DFT results

1. LaMgIr2Ge2 (P-3m1): r²SCAN nearest-neighbour Ir–Ge distance 2.50 Å, nearest-neighbour Mg–Ir distance 2.84 Å, nearest-neighbour La–Ge distance 3.30 Å
2. Sr8GaAl2 (C2/m): r²SCAN nearest-neighbour Sr–Al distance 3.32 Å, nearest-neighbour Sr–Ga distance 3.37 Å